Simulation summary

rev-vdW-DF2 predicts that the band of the O-H stretch of OH bonded to Ga and In (one mode per cell) at the reacting site before the step O-H* + TiCl4 → O-TiCl3* + HCl on amorphous InGaZnO4 with 6.9 OH per nm² (1.2 nm² cell) (remark: not checked against measurements; one small patch, and a learned potential made the glass) has an infrared band strength per cell for out-of-plane polarisation of 11 km/mol.
HSE06 on r2SCAN geometries predicts that an O atom (bonded to 2 Ga and 1 Zn; 2.60 Å from the defect) at an O vacancy holding two H (charge 0; as two H on metals; the missing O was bonded to 2 Ga and 1 Zn; nearest metals Ga at 1.7 Å, Zn at 1.8 Å, Ga at 2.1 Å, Ga at 3.0 Å and Ga at 3.3 Å) in amorphous Ga-Zn mixed oxide with a molar Ga-to-Zn ratio of 2:1 (remark: such values missed their lab check; a learned potential made the glass) has a ¹⁷O QCC (C_Q) of 5.15 MHz.
HSE06//r2SCAN+rVV10 gives Cu/ML-WSe$_2$ (single adatom) at 1.5% biaxial tension (remark: the same calculation in r2SCAN+rVV10 missed its lab check on barriers) a minimum activation energy for surface diffusion by hopping of 0.119 eV.
PBEsol on HSE06 geometries predicts that Os on Mg's site in MgO [Fm-3m] (charge +3, spin 3/2, about Oh symmetry) has a total spin-up minus spin-down population of the Mg atoms of 0.07 electrons, a total spin-up minus spin-down population of the O atoms of 1.08 electrons and a total spin-up minus spin-down population of the Os atoms of 1.86 electrons.
TASK gives an O vacancy with added NH near the interface of amorphous Al2O3 on β-Ga2O3(-201) (1.1 Å into the β-Ga2O3 from interface 1) (remark: one site in one model; a metastable level in HSE06; the passivant doesn't stay bonded at the defect; includes a wider rearrangement of the stack; the same calculation in HSE06 missed its lab check) a Fermi-level position of the +2/+1 charge-state crossover above the β-Ga$_2$O$_3$ VBM of 0.66 eV and a Fermi-level position of the +1/0 charge-state crossover above the β-Ga$_2$O$_3$ VBM of 0.48 eV.
r2SCAN on HSE06 geometries predicts that a Re atom occupying a Hf lattice site (Re$_{\mathrm{Hf}}$) in monoclinic HfO$_2$ (charge +2, spin 1/2, about C1 symmetry, nucleus: O with 1 Re at 1.89 Å and 2 Hf at 2.20 to 2.26 Å, 1.89 Å from the atom with the most spin) has an oxygen-17 quadrupole coupling constant (QCC) of -4.28 MHz and a ∫(ρ↑ − ρ↓) dV over the atom's Voronoi cell of 0.049 electrons.
r2SCAN + transition-state theory gives H_i defect in amorphous In-W oxide, cation ratio In:W = 14:1 (averaged over samples) (remark: a learned potential made the glass; the activation energy is too high, to judge by measurements on In-Ga-Zn oxides) a lg(D / cm² s⁻¹) at 100 °C for q = +1 of -18.2, a lg(D / cm² s⁻¹) at 200 °C for q = +1 of -14.8, a lg(D / cm² s⁻¹) at 300 °C for q = +1 of -12.5 and a lg(D / cm² s⁻¹) at 400 °C for q = +1 of -10.9.
rev-vdW-DF2 gives the surface reaction SiBrCl_ads → SiCl_ads + Br_ads on tetragonal MoSi$_2$(110) terminated by both Mo and Si atoms a Si–Br distance in the transition state, breaking bond of 2.87 angstrom, an abs(ν$_{imag}$) at the TS, rigid slab of 60 1/cm, a net QTAIM charge on the adsorbate in the transition state of -0.72 e and a ZPE correction to E$_a$,fwd of -0.01 eV.
r²SCAN predicts that an O atom (bonded to 1 Ga and 3 Zn; 2.45 Å from the defect) at an O vacancy (charge +2; the missing O was bonded to 1 Ga and 2 Zn; nearest metals Ga at 2.4 Å, Zn at 2.7 Å, Zn at 2.7 Å, Zn at 2.7 Å and Zn at 2.8 Å) in amorphous Ga-Zn mixed oxide with a molar Ga-to-Zn ratio of 1:5 (remark: such values missed their lab check; a learned potential made the glass) has a ¹⁷O QCC (C_Q) of -2.91 MHz and an electric-field-gradient (EFG) asymmetry η of 0.37.
harmonic transition-state theory on optB88-vdW//rev-vdW-DF2 predicts that the reaction Zr(CH3C(CH2)CH3)CpCl2* → ZrCpCl2* + CH3C(CH2)CH3* on Al-terminated D023-ZrAl3(110) (remark: the same calculation in rev-vdW-DF2 missed its lab check on barriers; a bond is so stretched that an adsorbate may be little more than its pieces) has a log10(k$_f$/s⁻¹) at 200 °C of 10.3, a log10(k$_f$/s⁻¹) at 300 °C of 10.8 and a log10(k$_f$/s⁻¹) at 400 °C of 11.1.
harmonic transition-state theory on optB88-vdW//rev-vdW-DF2 predicts that the reaction Ru(Me-amd)2(CO)2* → Ru(Me-amd)(CO)2* + Me-amd* on Ru(0001) precovered with 12.6 Si per nm² (1.59 nm² cell, Me-amd: N,N'-dimethylacetamidinate) (remark: the same calculation in rev-vdW-DF2 missed its lab check on clean surfaces' barriers; the surface itself rearranges; an adsorbed state may be short-lived; the layer has a lower arrangement that the search missed; the search may have missed a lower arrangement of the layer; the path may rise further; only an estimate, as no saddle converged; may be too fast, as any rise to the separated fragments isn't counted) has a log10(k$_f$/s⁻¹) at 200 °C of 12.4, a log10(k$_f$/s⁻¹) at 300 °C of 12.4 and a log10(k$_f$/s⁻¹) at 400 °C of 12.5.
r²SCAN predicts that a Rh atom occupying an Al lattice site (Rh$_{\mathrm{Al}}$) in YAl$_3$N$_4$ [Cm] (ordered alloy, Wyckoff position 2a, coordinated by 4 N at an average distance of 1.95 Å) (remark: the spin is unsure) has an unpaired electron number in the q = +2 state of 0.0, an unpaired electron number in the q = +1 state of 1 and a Rh local moment for q = +1 (PAW sphere) of 0.57 μ_B.
RPBE gives an O vacancy near the interface of SiO2 on the polar faces of 4H-SiC (1.2 Å into the amorphous SiO2 from interface 2, the C face, (000-1), of 4H-SiC against SiO2, total charge 0, reaction: Si-Si + H2O → Si-OH + H-Si) (remark: one path at one site in one model; not checked against measurements) a ΔE$_{rxn}$ of -1.42 eV.
PBEsol on r2SCAN+rVV10 geometries gives perovskite SrZrO3 with 1 Mg for Zr and 1 W for Zr in 8 formula units (lowest arrangement found, stress-free, space group P-1, pseudocubic axes a ≤ b ≤ c) (remark: not checked against measurements) an average a-axis dynamical effective charge of strontium of 2.52 e, an average Z*$_{bb}$(Sr) of 2.54 e, an average Born effective charge of Sr along the c axis of 2.51 e, an average a-axis dynamical effective charge of zirconium of 5.85 e, an average Z*$_{bb}$(Zr) of 5.84 e and an average Born effective charge of Zr along the c axis of 5.95 e.
transition-state theory on r2SCAN+rVV10 predicts that a single W adatom on one layer of pseudomorphic Ru on Pt(111) (remark: not checked against measurements; the adatom is metastable, as it's lower once it enters or rearranges the surface; the program warned about an electronic state; the slab's magnetism may be an artefact; the added element's arrangement is assumed; the prefactor is assumed, and may be tenfold off) has an exchange rate per path with a surface atom at 25 °C of 7.0 s⁻¹, an exchange rate per path with a surface atom at 100 °C of 2200 s⁻¹, an exchange rate per path with a surface atom at 250 °C of 1.7e+06 s⁻¹ and an exchange rate per path with a surface atom at 400 °C of 7.1e+07 s⁻¹.
PBEsol ΔSCF on r2SCAN+rVV10 geometries gives a surface Zr atom (bonded to 6 O, and to C of the adsorbate; 1.6 Å below the adsorbate-free surface's top heavy atom) beside intact adsorbed CO on hydroxylated monoclinic ZrO$_2$ ($\bar{1}$11) facet with 4.5 μ-OH groups per nm² (surface coverage 0.75 nm⁻²) (remark: its lab check passed, but had no case like this; its calibration, in a metal, may not carry over; less sure for a transition metal in a compound) a Zr 3d5/2 binding energy (referenced to the vacuum level of the adsorbate-free surface, calibrated to one measured line) of 185.58 eV.
transition-state theory on rev-vdW-DF2 with r2SCAN+rVV10's prefactor gives a lone Pt ad-atom directly on NiAl(110), with no layer in between (remark: the same calculation in r2SCAN+rVV10 missed its lab check on barriers) a per-path rate constant for hopping in the lowest-barrier direction at 25 °C of 12000 s⁻¹, a per-path rate constant for hopping in the lowest-barrier direction at 100 °C of 530000 s⁻¹, a per-path rate constant for hopping in the lowest-barrier direction at 250 °C of 4.1e+07 s⁻¹ and a per-path rate constant for hopping in the lowest-barrier direction at 400 °C of 4.5e+08 s⁻¹.
optB88-vdW//rev-vdW-DF2 gives chd adsorbed on Mo(110) precovered with 5.3 Br per nm² (1.12 nm² cell, chd: 1,3-cyclohexadiene) (remark: the same calculation in rev-vdW-DF2 missed its lab check on clean surfaces; the layer rearranges into a higher form than its reference, and a lower one may exist) a ΔE$_{ads}$ (negative for stable adsorption) of -1.25 eV and an adsorption energy relative to that on the clean surface (positive = destabilized) of 1.19 eV.
ωB97M-V//ωB97X-D3(BJ) predicts that the ligand redistribution MoO$_2$F$_2$(g) + SiCl$_4$(g) → MoO$_2$ClF(g) + SiCl$_3$F(g) (remark: not checked against measurements) has a 298 K activation enthalpy for the singlet channel measured from the separated-reactant asymptote of 61.0 kJ mol⁻¹.
HISS gives N on O's site in amorphous Ga-Zn oxide (Ga:Zn = 1:2) (at an O site originally bonded to Ga at 1.86 Å, Ga at 1.88 Å, Zn at 1.96 Å, Fermi level at the conduction band minimum, against ½N2 and ½O2) (remark: a learned potential made the glass; not checked against measurements, and a related check on crystals missed; one site in one model) an E^f (q = +1) of 6.68 eV and an E^f (q = -1) of 3.05 eV.
r2SCAN ΔSCF on HSE06 geometries gives an O atom (bonded to 2 Si at 1.67 Å with an angle of 164°; 2.7 Å from the defect's centre; 2.8 Å into the amorphous SiO2 from the Si/SiO2 interface at the channel's lower face) at interstitial H (charge +1; 2.8 Å into the amorphous SiO2 from the SiO2/Hf0.5Zr0.5O2 interface nearest the channel's lower face) in a stack of Hf0.5Zr0.5O2/SiO2 on Si(001) (remark: atoms' shifts narrowly missed their lab check; one small model of the interface) a defect-induced shift in the O 1s binding energy of the same atom of 0.39 eV.
PBE0-D3(BJ)//ωB97X-D3(BJ) gives the reactant complex of the gas-phase ligand exchange Ru(CH3)F4 + Al(CH3)3 → Ru(CH3)2F3 + Al(CH3)2F (quartet) (remark: not checked against measurements) a H$_{rel}$ (298 K, separated reactants as zero) of -99.0 kJ mol⁻¹.
RPBE//r2SCAN+rVV10 predicts that the etch step (*NH)2(*O)Si(OH) + HF(g) + HF(g) → (*NH)(*O)SiF(OH) + *NH2 + HF(g) (HF breaking the Si-N back bond, with a second HF as the proton's relay) on amorphous Si$_2$N$_2$O with NH$_2$, OH and NH surface densities of 1.7, 3.4 and 3.4 nm⁻², respectively (attack on the 1.73 Å bond of the Si with pre-reaction bonds to O (1.62, 1.66 Å) and N (1.70, 1.73 Å), in a cell of 1.18 nm²) (remark: not checked against measurements; one patch of a glass that a learned potential made; one site of one small amorphous model; the surface is metastable, as it has a lower form) has a co-adsorption energy of the two reactant molecules (negative if bound) of -0.98 eV.
HSE06 on r2SCAN geometries predicts that Ca interstitial in a-TiO$_2$ (electron chemical potential at midgap) (remark: not checked against measurements; a learned potential made the glass) has a stable charge state q of 2 e.
PBEsol on r2SCAN+rVV10 geometries gives an unsupported (100) nanosheet of 8 cation layers taken from cubic rock-salt ZnO (Fm-3m) (double-sided adsorption, 2 HF per side per (2×2) cell of 36 Å²) (remark: not checked against measurements) an E$_{surf}$ (mean of both faces, relative to the crystal and free HF at 0 K) of -0.39 J/m^2, an excess energy over bulk wurtzite (space group P63mc) and isolated HF at 0 K of 171.7 meV per cation, a parent bulk energy referenced to wurtzite (P63mc) of 226.5 meV per cation and an energy of adsorption on the initially bare film, per HF (negative when energetically favoured) of -1.272 eV.
ωB97M-V//ωB97X-D3(BJ) gives the gas-phase formation of NbCl$_3$F$_2$ and HF from NbCl$_2$F$_3$ and HCl by protonolysis (remark: this method missed its lab check on transition metals' reaction enthalpies) a ΔH$_r$(T = 298 K) of 30.1 kJ mol⁻¹, a ΔG of reaction at 100 °C and 1 bar of 34.9 kJ mol⁻¹, a ΔG of reaction at 200 °C and 1 bar of 36.2 kJ mol⁻¹, a ΔG of reaction at 300 °C and 1 bar of 37.5 kJ mol⁻¹ and a ΔG of reaction at 400 °C and 1 bar of 38.7 kJ mol⁻¹.
r2SCAN+rVV10 gives one He atom in non-crystalline La$_2$O$_3$ (most favorable site in one cell, center to nearest glass atom 0.63 Å before insertion, shortest contact after insertion 2.69 Å for He–La, no thermal motion) (remark: a learned potential made the glass; bonds of the glass change; counted from a lower form of the glass) a highest harmonic vibrational wavenumber of the guest in the rigid glass of 360 1/cm, a rigid-host harmonic frequency ω of guest mode 2 (in descending order of frequency) of 250 1/cm and a 3rd highest harmonic vibrational wavenumber of the guest in the rigid glass of 140 1/cm.
r2SCAN ΔSCF on r2SCAN+rVV10 geometries gives a surface W atom (bonded to H and 10 W; level with the adsorbate-free surface's top heavy atom; one of 7 alike) beside the adsorbed product of the step SiH2* → SiH* + H* (earlier: SiH4 dissociates at its bond to H, then the fragment gives H to the face) on bare W(110) surface (surface coverage 0.88 nm⁻²) (remark: its lab check passed, but had no case like this; the product may have lower forms) a W 4f7/2 binding energy (referenced to the Fermi level, calibrated to one measured line) of 31.21 eV, a W 4f7/2 BE shift from the substrate signal of -0.18 eV, an initial-state contribution to the substrate-referenced tungsten 4f7/2 binding-energy shift of 0.01 eV and a relaxation contribution to the W 4f7/2 chemical shift with respect to the substrate peak of -0.19 eV.
r2SCAN+rVV10//rev-vdW-DF2 gives the reaction CH2CHC* → CHCHC* + H* on Si-terminated Mo5Si3(110) (remark: the same calculation in rev-vdW-DF2 missed its lab check) a forward activation barrier from the adsorbed reactant of 1.42 eV.
harmonic transition-state theory on r2SCAN+rVV10//rev-vdW-DF2 predicts that the reaction Al(CH3)3* → Al(CH3)2* + CH3* on Al/Ir-terminated IrAl(110) precovered with 7.8 Cl per nm² (1.02 nm² cell) (remark: the same calculation in rev-vdW-DF2 missed its lab check on clean surfaces' barriers; the layer rearranges into a higher form than its reference, and a lower one may exist; any barrier to entering the layer is left out; only an estimate, as no saddle converged) has a log10 of the reactive sticking coefficient at 300 °C, neglecting site blocking by the layer of -0.5.
HSE06 on r2SCAN geometries predicts that an In atom (bonded to 5 O at 2.04 to 2.24 Å) in amorphous In-Zn mixed oxide with a molar In-to-Zn ratio of 2:1 (defect-free, melt-quenched sample 4) (remark: such values missed their lab check, which had only other elements; a learned potential made the glass; the sign means little, as η is near 1) has a ¹¹⁵In quadrupolar coupling constant C_Q of -251 MHz.
PBE0-D3(BJ)//ωB97X-D3(BJ) gives the gas-phase reaction Hf(CH3)2Cp2 + SiCl(OSiH3)3 → Hf(CH3)2CpCl + Si(OSiH3)3(cyclo[CHCHCHCHCH]) (second reactant: a molecular model of a chloride; surface modeled: silica) (remark: not checked against measurements) a TS enthalpy at 298 K relative to separated reactants (singlet pathway, step 2 of 2) of 129.6 kJ mol⁻¹.